First-principles data

crystal	space group	system	theory	remark	result
AlN	-	nearest-neighbor Sc_Al–Si_Al pair, charge-state-specific ground-state geometry	DFT-r2SCAN	not checked against measurements	relaxation volume at charge -1, Fermi level at the top of the valence band 8.8 Å3; defect relaxation volume in charge state -1 at EF = E_CBM 2.1 Å3; sensitivity of the defect formation energy to biaxial tensile strain in the (001) plane, charge state -1, electron chemical potential at the VBM -265 meV/%; strain derivative of the defect formation energy for uniaxial stress along [100] (tensile strain positive), charge state -1, EF at the VBM, minimum over defect orientations -116 meV/%; max. dE_f/dε over orientations (uniaxial stress ∥ [100], tensile ε > 0, q = -1, EF = E_VBM) -74 meV/%
GaAs	-	Be_i, minimum-energy geometry along the jump path	DFT-r2SCAN	this method missed its lab check	relaxation volume at charge +2, Fermi level at the top of the valence band 11.4 Å3; defect relaxation volume in charge state +2 at EF = E_CBM 46.9 Å3
β-Ga2O3	C2/m	Ca on Ga's site next to a vacancy of O, in its lowest form at each charge	DD-r²SCAN	not checked against measurements	relaxation volume at charge +2, Fermi level at the top of the valence band 5.1 Å3; defect relaxation volume in charge state +2 at EF = E_CBM 19.5 Å3
alpha-Al2O3	R-3c	C on O's site next to N on O's site, in its lowest form at each charge	DFT-HSE06	not checked against measurements	relaxation volume at charge -1, Fermi level at the top of the valence band 7.6 Å3; defect relaxation volume in charge state -1 at EF = E_CBM -0.6 Å3; sensitivity of the defect formation energy to biaxial tensile strain in the (001) plane, charge state -1, electron chemical potential at the VBM -352 meV/%; strain derivative of the defect formation energy for uniaxial stress along [100] (tensile strain positive), charge state -1, EF at the VBM, minimum over defect orientations -159 meV/%; max. dE_f/dε over orientations (uniaxial stress ∥ [100], tensile ε > 0, q = -1, EF = E_VBM) -77 meV/%